Simulation summary

Q: What does r2SCAN meta-GGA give for the (11-22) surface of YGa2 (P6/mmm)?
A: The WF is 4.02 eV.

Q: What does r2SCAN meta-GGA give for the (101) surface of Hf3Be2C4 (Pnnm)?
A: The WF is 3.11 eV.